Calculated properties

Ca2Ir3O9 (Im-3); r2SCAN; states at the Fermi level 0.23 per eV per atom